{"compound": "RbBe2F5", "space_group": "C2", "method": "DFT-r2SCAN", "remark": "signs depend on the cell's orientation", "piezoelectric modulus e14 [C m⁻²]": -0.03, "piezoelectric modulus e16 [C m⁻²]": 0.09, "piezoelectric modulus e21 [C m⁻²]": 0.05, "piezoelectric modulus e22 [C m⁻²]": 0.13, "piezoelectric modulus e23 [C m⁻²]": 0.04, "piezoelectric modulus e25 [C m⁻²]": -0.06}
{"compound": "P2TeSe6", "space_group": "R3", "method": "r2SCAN+rVV10 and r2SCAN", "remark": "signs depend on the cell's orientation", "piezoelectric modulus e11 [C m⁻²]": -0.06, "piezoelectric modulus e14 [C m⁻²]": 0.19, "piezoelectric modulus e15 [C m⁻²]": -0.09, "piezoelectric modulus e22 [C m⁻²]": 0.54, "piezoelectric modulus e31 [C m⁻²]": 0.01, "piezoelectric modulus e33 [C m⁻²]": -0.11}
{"compound": "Ba2Cu2SeSF2", "space_group": "P4mm", "method": "DFT-r2SCAN", "remark": "signs depend on the cell's orientation", "piezoelectric modulus e15 [C m⁻²]": 0.07, "piezoelectric modulus e31 [C m⁻²]": 0.08, "piezoelectric modulus e33 [C m⁻²]": 0.06}
{"compound": "ScTaO4", "space_group": "Pnc2", "method": "DFT-r2SCAN", "remark": "signs depend on the cell's orientation", "piezoelectric modulus e15 [C m⁻²]": 0.43, "piezoelectric modulus e24 [C m⁻²]": 2.27, "piezoelectric modulus e31 [C m⁻²]": -0.01, "piezoelectric modulus e32 [C m⁻²]": 0.82, "piezoelectric modulus e33 [C m⁻²]": 1.34}